formula & system & functional & remark & result \\
\hline
the reaction HCOOH* → COOH* + H* on Rh(111) precovered with 1.9 (MeCp) per nm² & 1.57 nm² cell & r²SCAN+rVV10//rev-vdW-DF2 & the same calculation in rev-vdW-DF2 missed its lab check on clean surfaces' barriers; the slab's lower magnetic state isn't used & activation barrier from the adsorbed reactant 0.32 eV; reverse activation barrier from the separately adsorbed products 1.26 eV \\
the aqueous cleavage of the Si-Si bond of SiHF-Si on an edge of a ten-atom cage cut from silicon and capped with H, as on a (100) face (a cluster model of silicon) by HF with H3O⁺ & 3 further explicit waters, etchant at 1 mol/L, its parts already together, associative path & B3LYP-D4/C-PCM & this method missed its lab check; B3LYP-D4 and ωB97M-V disagree, so the saddle may be misplaced & Gibbs energy rise at 25 °C (between the two points that set ωB97M-V's barrier) 130.8 kJ/mol \\
aqueous equilibrium [Ce(H2O)9]⁴⁺ + SO4²⁻ ⇌ [Ce(SO4)(H2O)7]²⁺ + 2 H2O & ligand, in any protonation state: sulfate & LC-ωPBE-D3(BJ)/SMD//B3LYP-D4 with no outer waters & the same calculation in ωB97M-V/SMD missed its lab check; the method's mean absolute error on like measurements is 10.4 log units & log10 of the binding constant at 25 °C 22.2 \\
amorphous ternary oxide containing indium and zinc in a mole ratio of 1 to 1 & O atom (bonded to 2 In and 2 Zn; 2.96 Å from the defect) at an O vacancy with one H 2.0 Å away (charge -1; as H on metal; the missing O was bonded to 3 In and 1 Zn; the metals nearest to the vacant site are Zn at 1.5 Å, In at 2.0 Å, In at 2.3 Å, In at 2.8 Å and In at 3.0 Å) & LAK on r²SCAN geometries & such values missed their lab check; a learned potential made the glass; it may ionize in a larger cell; metals trap two of the electrons, and in HSE06 such forms are almost never as stable as charge +1 & quadrupole coupling C_Q of ¹⁷O 1.37 MHz \\
acetylacetone (enol) adsorbed on α-quartz SiO2(0001) with 9.7 F per nm² & molecular adsorption, coverage 0.70 nm⁻² & r²SCAN+rVV10 & - & net Bader charge on the adsorbate 0.02 e; vacuum level shift on adsorption -0.71 eV \\
adsorbate-free monoclinic WO$_{3}$(001) surface & ordered monolayer of the phosphonic acid C11H26NO3P (R-PO(OH)2 → RPO3H* + H*, R = 11-aminoundecyl, H* on a surface anion), areal density 3.69 nm⁻², 2-molecule supercell & optB88-vdW on rev-vdW-DF2 geometries & this kind of calculation missed its lab check; such changes were mostly too negative; protons moved, so the layer isn't quite the equation's product & change in work function on coating (the step in the vacuum level, with no band bending) -1.73 eV \\
reaction dmap* → CH3N(CH3)CH2C(CH3)O* + H* on Ni-terminated δ-Ni2Si(100) (axes b < a < c) precovered with 15.3 Si per nm² & 1.05 nm² cell, dmap: 1-dimethylamino-2-propoxide & harmonic transition-state theory on rev-vdW-DF2 & this method missed its lab check on clean surfaces' barriers; the surface itself rearranges; a structure isn't fully relaxed & log10 of the backward rate constant in s⁻¹ (300 °C, per site at unit coverages) -2.1 \\
NH$_{2}$/H-terminated AlN(10$\bar{1}$0) (one NH$_{2}$ on each top-layer Al, one H on each top-layer N) & adsorbed product of the step N-H* + SiH3(NiPr2) → N-SiH3* + HNiPr2, coverage = 1.08/nm2 & r²SCAN on r²SCAN+rVV10 geometries & the product may have lower forms & shift of the vacuum level by the adsorbate (relative to the adsorbate-free surface) 0.38 eV \\
amorphous phase of In-Ga-Zn-O with 3:1:2 cation stoichiometry & O atom (bonded to 1 In, 1 Ga and 2 Zn; 3.45 Å from the defect) at an O vacancy with one H 2.3 Å away (charge -1; as H on metal; the missing O was bonded to 3 In and 1 Ga; the metals nearest to the vacant site are Ga at 1.8 Å, In at 2.1 Å, In at 2.3 Å, In at 2.7 Å and Zn at 3.0 Å) & DFT-r2SCAN & such values missed their lab check; a learned potential made the glass; the structure isn't a minimum in HSE06; it may ionize in a larger cell; metals trap two of the electrons, and in HSE06 such forms are almost never as stable as charge +1 & quadrupole coupling C_Q of ¹⁷O -2.41 MHz; field-gradient asymmetry η 0.42 \\
monoclinic zirconium dioxide & Ir dopant on a Zr site, charge -2, spin 1/2, about C1 symmetry, nucleus: Ir with 4 O at 1.93 to 2.07 Å and 1 Zr at 2.83 Å, part of the defect and with the most spin & DFT-HSE06 & this charge is never the stable one & net spin on the atom (in its Voronoi cell) 0.829 electrons; net s spin on the atom (in its PAW sphere) 0.073 electrons; net p spin on the atom (in its PAW sphere) 0.005 electrons; net d spin on the atom (in its PAW sphere) 0.794 electrons \\
surface reaction cyclo[CH(SiH)CHCHCHCH]* -> cyclo[CH(Si)CHCHCHCH]* + H* on the (110) face of tetragonal MoSi$_{2}$, Mo/Si-terminated & - & rev-vdW-DF2 & this method missed its lab check & activation barrier from the adsorbed reactant 0.61 eV \\
fluorinated monoclinic HfO$_{2}$(001) surface with 7.6 bridging fluorine atoms per square nanometre & recoil ejection of Hf from the surface, kick 50° from the outward normal at a random open azimuth to the Hf atom, which has 4 Hf-O and 2 Hf-F bonds to the surface and lies 1.13 Å below the highest atom, 1.06 nm² cell at 0 K & r²SCAN+rVV10 on r²SCAN geometries & not checked against measurements & frozen-atom removal energy (to take neutral Hf far away with every atom frozen) 25.73 eV \\
bromine-passivated Si(100)-2×1 surface with a single Br on every dimer atom & Cl atom (in CH3AlCl; bonded to Al) of reacted AlMe2Cl (split into CH3AlBrCl (with Br from the slab, with no bond to the surface) and CH3 (on Si)), coverage = 0.85/nm2 & HSE06 ΔSCF on r²SCAN+rVV10 geometries & its lab check passed, but had no case like this; other products may be lower & core-level Cl 2p3/2 binding energy (from the vacuum level of the adsorbate-free surface, calibrated to one measured line) 204.00 eV \\
gaseous Ge(NH2)(dmamp) & name: amido(1-dimethylamino-2-methyl-2-propoxo)germanium & ωB97M-V without VV10//ωB97X-D3(BJ) & - & dipole moment 3.44 D \\
P_1 on Au(100) & - & r²SCAN+rVV10 & - & distance to the nearest Au atom (at the easiest hop's saddle) 2.26 Å; height above the clean surface's outermost atom (at the easiest hop's saddle) 1.64 Å; Bader charge (at the easiest hop's saddle) 0.21 e; magnitude of its Hirshfeld spin moment (at the easiest hop's saddle) 0.00 μB \\
β2(2×4) reconstruction of otherwise bare InAs(001) & reaction C2H5* + H* → C2H6(g) (recombinative desorption) at a threefold atom at the trench's edge and the dimer atom that it bears (In-C2H5 and As-H), slab model with a 2.96 nm² lateral cell & HSE06-D3(BJ)//r²SCAN+rVV10 & r2SCAN+rVV10 missed its lab check on barriers; a higher saddle may lie on the way & activation barrier 1.69 eV; reverse barrier (from the adsorbed products) 2.25 eV \\